[DFT (r2SCAN)] Σ29 (423)[11-2] symmetric tilt grain boundary in diamond-cubic Si: smallest Si-Si interatomic spacing = 2.28 Å